Calculated properties

When O vacancy with added H near the amorphous ZrO₂/amorphous Al₂O₃ interface (at a depth of 5.2 Å in amorphous Al₂O₃ from interface 1) is calculated with HSE06 (remark: one site in one model; a metastable level; the glass itself may hold the carrier; includes a wider rearrangement of the stack; this method missed its lab check), the transition level above valence band of amorphous ZrO2 (+1/0) is 4.74 eV.